First-principles data

Q: What does rev-vdW-DF2 give for the dissociation of adsorbed AlHI2 into adsorbed AlHI and I on the Al/Sc-terminated Al3Sc(111) surface?
A: The Al-I distance in the transition state (breaking bond) is 3.00 Å, the magnitude of the transition state's imaginary frequency (rigid slab) is 23 cm-1, the net Bader charge on the adsorbate in the transition state is -0.82 e and the zero-point correction to the forward barrier is -0.01 eV.

Task: estimate the rev-vdW-DF2 result for splitting of chemisorbed AlFI into adsorbed AlF and an iodine adatom on Al-terminated Al3Ti(110).
Answer: Al-I distance in the transition state (breaking bond) 3.32 Å, magnitude of the transition state's imaginary frequency (rigid slab) 17 cm-1, net Bader charge on the adsorbate in the transition state -0.80 e and zero-point correction to the forward barrier -0.01 eV